Q: What does r2SCAN+rVV10 give for Co7FeTi8 in Fd-3m, #227 (distant dopant pair)?
A: The average DOS within approximately ±0.4 eV of the Fermi level is 0.572 states/eV per atom, the spin polarization near the Fermi level is 61.17 %, the total spin moment m_s of the cell is 12.4 μ_B and the maximum spin magnetic moment on a single atom is 1.435 μ_B.

Task: estimate the HSE06 hybrid DFT result for the (100) Al2BP3 surface in Imm2, #44 (film thickness 9.0 Å).
Answer: IP 6.02 eV

Q: What does r2SCAN+SOC give for the (001) GaPdSc surface in Pnma, #62 (film thickness 15.0 Å)?
A: The surface energy per unit area is 1.89 J m-2.

Q: What does HSE06 hybrid DFT give for the (010) PdMn2Sc3Ge3 surface in Amm2, #38 (film thickness 11.3 Å) (remark: not the ground state; doubtful)?
A: The work function is 3.49 eV.

Task: estimate the LDA+U+SOC result for NbO (niobium monoxide) in Pm-3m, #221.
Answer: average DOS within approximately ±0.4 eV of the Fermi level 0.414 states/eV per atom

Q: What does HLE17 give for the (10-10) surface plane of TaAs (tantalum arsenide) in P6_3/mmc, #194 (film thickness 14.4 Å)?
A: The work function is 5.30 eV.

Q: What does DFT-LDA give for neutral antisite Si on the C sublattice in Zr4C2SiSn in P-6m2, #187 (32-atom cell, μ_i = μ_i(pure element)) (remark: doubtful: it includes the strain energy of another functional's geometry)?
A: The formation enthalpy is 2.02 eV.

Task: estimate the r2SCAN+D3(BJ) result for a neutral Ag vacancy (site 1 of 2) in beta-silver tetraiodomercurate (35-atom cell, μ_i = μ_i(pure element)) (remark: doubtful: it includes the strain energy of another functional's geometry).
Answer: formation enthalpy 1.03 eV

Q: What does HISS+SOC give for a Zn dopant on a S site (3-fold site) in Sb2AsS2 in C2/m, #12 (12.5% Zn substitution)?
A: The computed largest energy gap near the Fermi level is 0.897 eV and the computed highest occupied to lowest unoccupied eigenvalue gap is 0.897 eV.

Task: estimate the r2SCAN+SOC result for the (11-20) surface of Zr2Mo2C3 in R3m (4.7 Å film).
Answer: average DOS within approximately ±0.2 eV of the Fermi level 0.513 states/eV per atom

Task: estimate the r2SCANh result for a Pb dopant on a Bi site in kusachiite (copper bismuth oxide) (substituted fraction x = 1/8) (remark: not the ground state; doubtful).
Answer: computed largest energy gap near the Fermi level 0.786 eV
When undoped Bi2CuO4 (P4/ncc) is measured, the band gap is 1.7 eV.

Task: estimate the HSE06 hybrid DFT result for Sn2Si4CGe5 in R3, #146.
Answer: E_f 0.25 eV atom⁻¹

Task: estimate the r2SCAN meta-GGA result for neutral antisite Cu on the Ag sublattice in InCuAgAu in P3m1, #156 (36-atom cell, μ_i = μ_i(pure element)) (remark: doubtful: the cells may differ in a second way, such as a distortion that only some of them made, so their differences needn't come from the stated change).
Answer: formation enthalpy 0.27 eV

Task: estimate the optB88-vdW result for Bi3Mg4Rb4As in I4mm, #107 (remark: doubtful: it includes the strain energy of another functional's geometry).
Answer: energy relative to the composition-weighted average of RbMgAs and RbMgBi in their P4/nmm forms 13.63 meV atom⁻¹

Q: What does rVV10 give for ReMo3TaS10 in Cm, #8?
A: The V/N is 18.6 A^3/atom.

Task: estimate the BLYP result for a neutral Ag vacancy (site 1 of 5) in MgAg12Sn3 in P4/mmm (32-atom cell).
Answer: average DOS within approximately ±0.4 eV of the Fermi level 0.327 states/eV per atom

Task: estimate the AM05 result for a neutral Se vacancy (site 2 of 2) in Y4SiSe3 in I4/mmm, #139 (cell size N_atoms = 32).
Answer: average DOS within approximately ±0.4 eV of the Fermi level 0.381 states/eV per atom

Task: estimate the r2SCAN meta-GGA result for the (010) surface of Cd3SSeTe in Cc (11.3 Å film).
Answer: EA 4.21 eV

Q: What does DFT (PBEsol) give for Y2Pd2Ga in P4/mbm?
A: The elastic modulus C44 is 45.82 GPa, the Poisson's ratio ν_H in the Hill approximation is 0.364, the polycrystalline longitudinal sound velocity is 4.232 km/s, the v_t (polycrystal) is 1.959 km/s and the Debye temperature Θ_D from the average sound velocity is 240.5 K.

Q: What does HSE06 hybrid DFT give for a Pb dopant on an In site in Al3InBAs5 in R3m, #160 (substituted fraction x = 1/4)?
A: The computed largest energy gap near the Fermi level is 0.479 eV.

Q: What does DFT (PBEsol) give for the (100) CuAuSrSi2 surface in I-4m2, #119 (film thickness 6.4 Å)?
A: The work function is 3.92 eV.

Task: estimate the r2SCAN meta-GGA result for AgPtF6 in P-31c, #163.
Answer: E_f -1.45 eV atom⁻¹

Q: What does r2SCAN meta-GGA give for a neutral Bi vacancy in BiNiLa in F-43m, #216 (cell size N_atoms = 24)?
A: The maximum spin magnetic moment on a single atom is 0.037 μ_B.

Task: estimate the DFT (PBEsol) result for Ta2TiTe4 in C2/m, #12.
Answer: magnetization M 0.13 Bohr magnetons per atom